Simulation summary

Q: What does r2SCAN-D4/SMD//B3LYP-D4 give for Si-O hydrolysis in Si(NHSiH$_{3}$)$_{2}$(OH)-OSiH$_{3}$ (SiON cluster model, aqueous, H$_{3}$PO$_{4}$-assisted) (3 additional explicit H₂O, etchant at 1 mol L⁻¹, associative reaction path) (remark: this method missed its lab check; in ωB97M-V/SMD it lies below a neighboring minimum, so is no barrier from that side)?
A: The Gibbs energy of the second transition state relative to the separated reactants (H transfer, 25 °C) is 22.7 kJ/mol and the Gibbs energy of the third transition state relative to the separated reactants (H transfer, 25 °C) is 44.6 kJ/mol.

Q: What does r2SCAN-D4/SMD//B3LYP-D4 give for the aqueous-phase oxidation of In(OH)$_{2}$(H$_{2}$O)-NH$_{2}$ (a model cluster for InN) with Br$_{2}$ at the In-N bond (stepwise oxidative pathway, 1 M etchant, 3 added explicit waters) (remark: this method missed its lab check; no saddle was found, so a constrained structure stands in for it; in ωB97M-V/SMD it lies below a neighboring minimum, so is no barrier from that side; includes the metal's uptake of water; the metal may hold too few waters)?
A: The Gibbs energy of the second transition state relative to the separated reactants (Br-Br breaks, 25 °C) is 1.7 kJ/mol.

Q: What does ωB97M-V/SMD//B3LYP-D4 give for hydrolytic Si–N scission mediated by aqueous H3PO4 in a Si(OH)3-NHSi(OH)3 cluster representing silicon nitride (3 added explicit waters, c(etchant) = 1 mol/L, along the associative path) (remark: this method missed its lab check; a structure keeps a stray imaginary mode)?
A: The Gibbs energy of the second transition state relative to the separated reactants (Si-N breaks and H transfer, 25 °C) is 38.1 kJ/mol.

Q: What does ωB97M-V/C-PCM//B3LYP-D4 give for B-O bond cleavage in B(OH)F-OSi(OH)$_{3}$ (a borosilicate glass cluster model) by F⁻ in aqueous solution (3 additional explicit H₂O, etchant at 1 mol L⁻¹, associative reaction path) (remark: this method missed its lab check; no saddle was found, so a constrained structure stands in for it)?
A: The Gibbs energy of the second transition state relative to the separated reactants (B-O breaks, 25 °C) is 62.7 kJ/mol.

Q: What does LC-ωPBE-D3(BJ)/SMD//B3LYP-D4 give for F⁻-mediated hydrolysis of the Si–O linkage in the SiO$_{2}$ model compound SiF$_{3}$-OSi(OH)$_{3}$ under aqueous conditions (3 additional explicit H₂O, etchant at 1 mol L⁻¹, associative reaction path) (remark: this method missed its lab check; the vibrations don't confirm a saddle)?
A: The Gibbs energy of the second transition state relative to the separated reactants (Si-O breaks and H transfer, 25 °C) is 26.2 kJ/mol.

Task: estimate the PBE0-D3(BJ)/SMD//B3LYP-D4 result for the aqueous cleavage of the Ga-As bond of Ga(OH)2(H2O)-AsH2 (a cluster model of GaAs) by water (helped by NH3) (3 further explicit waters, etchant at 1 mol/L, hydrolysis) (remark: this method missed its lab check; in ωB97M-V/SMD it lies below a neighboring minimum, so is no barrier from that side; includes the metal's uptake of water; the metal may hold too few waters).
Answer: Gibbs energy of the second transition state relative to the separated reactants (Ga-As breaks, 25 °C) 37.1 kJ/mol

Q: What does r2SCAN-D4/SMD//B3LYP-D4 give for Si–Si bond scission in SiH$_{2}$(SiH$_{3}$)-SiH$_{3}$ (Si cluster model) by aqueous F⁻ in the presence of NH$_{4}$⁺ (associative mechanism, 3 additional explicit waters, preformed etchant complex at 1 mol/L) (remark: this method missed its lab check; no saddle was found, so a constrained structure stands in for it; in ωB97M-V/SMD it lies below a neighboring minimum, so is no barrier from that side)?
A: The Gibbs energy of the second transition state relative to the separated reactants (Si-Si breaks, 25 °C) is 105.4 kJ/mol.

Q: What does ωB97M-V/C-PCM//B3LYP-D4 give for the wet-etch step in which liquid water breaks the Si-C bond of Si(CH$_{2}$SiH$_{3}$)$_{2}$F-CH$_{2}$SiH$_{3}$ (cluster model for SiC or SiCO) (associative reaction in pure water with 3 more waters included explicitly) (remark: this method missed its lab check; in ωB97M-V/SMD it lies below a neighboring minimum, so is no barrier from that side)?
A: The Gibbs energy of the second transition state relative to the separated reactants (H transfer, 25 °C) is 117.5 kJ/mol.